DFT results

compound  space group  theory  result
Ir₆RhFe₂  P1̄  r2SCAN  mean atoms-in-molecules (AIM) basin volume for Fe 9.4 Å^3; mean atoms-in-molecules (AIM) basin volume for Rh 13.3 Å^3; mean atoms-in-molecules (AIM) basin volume for Ir 15.3 Å^3
NiPtGe2  Pmc21  r2SCAN  mean atoms-in-molecules (AIM) basin volume for Ni 11.9 Å^3; mean atoms-in-molecules (AIM) basin volume for Pt 19.1 Å^3; mean atoms-in-molecules (AIM) basin volume for Ge 14.2 Å^3
NiTlLiF₆  P4₂nm  r²SCAN+U  mean atoms-in-molecules (AIM) basin volume for Li 3.1 Å^3; mean atoms-in-molecules (AIM) basin volume for Tl 14.9 Å^3; mean atoms-in-molecules (AIM) basin volume for Ni 8.8 Å^3; mean atoms-in-molecules (AIM) basin volume for F 14.0 Å^3
GaTi₂Zr  P2/m  r2SCAN  mean atoms-in-molecules (AIM) basin volume for Zr 17.8 Å^3; mean atoms-in-molecules (AIM) basin volume for Ti 15.8 Å^3; mean atoms-in-molecules (AIM) basin volume for Ga 22.7 Å^3
AlAuLa₂  P4/mmm  r2SCAN  mean atoms-in-molecules (AIM) basin volume for La 24.2 Å^3; mean atoms-in-molecules (AIM) basin volume for Au 30.6 Å^3; mean atoms-in-molecules (AIM) basin volume for Al 30.4 Å^3
CsV₂O₁₃I₃  Ima2  r2SCAN  mean atoms-in-molecules (AIM) basin volume for Cs 35.9 Å^3; mean atoms-in-molecules (AIM) basin volume for V 6.5 Å^3; mean atoms-in-molecules (AIM) basin volume for I 15.3 Å^3; mean atoms-in-molecules (AIM) basin volume for O 15.2 Å^3
Zr6MoTe2  P-62m  r2SCAN  mean atoms-in-molecules (AIM) basin volume for Zr 18.3 Å^3; mean atoms-in-molecules (AIM) basin volume for Mo 27.3 Å^3; mean atoms-in-molecules (AIM) basin volume for Te 30.4 Å^3
Bi₄Pt₃Ce₃  I4̄3d  r²SCAN+rVV10  mean atoms-in-molecules (AIM) basin volume for Ce 21.0 Å^3; mean atoms-in-molecules (AIM) basin volume for Pt 24.9 Å^3; mean atoms-in-molecules (AIM) basin volume for Bi 28.7 Å^3
VCuO₃  Cm  r2SCAN  mean atoms-in-molecules (AIM) basin volume for Cu 13.2 Å^3; mean atoms-in-molecules (AIM) basin volume for V 8.1 Å^3; mean atoms-in-molecules (AIM) basin volume for O 16.2 Å^3
ZnAuLa₄  Pnma  r2SCAN  mean atoms-in-molecules (AIM) basin volume for La 28.9 Å^3; mean atoms-in-molecules (AIM) basin volume for Au 36.6 Å^3; mean atoms-in-molecules (AIM) basin volume for Zn 32.2 Å^3
Ga₃Zn₉W₂  P3̄m1  r2SCAN  mean atoms-in-molecules (AIM) basin volume for W 17.7 Å^3; mean atoms-in-molecules (AIM) basin volume for Zn 15.1 Å^3; mean atoms-in-molecules (AIM) basin volume for Ga 16.6 Å^3
PtO2  Pa-3  r2SCAN  mean atoms-in-molecules (AIM) basin volume for Pt 11.8 Å^3; mean atoms-in-molecules (AIM) basin volume for O 9.0 Å^3